| Compound | Symmetry | Functional | Volume [Å³/atom] |
|---|---|---|---|
| InSnSb | P63mc | rSCAN | 30 |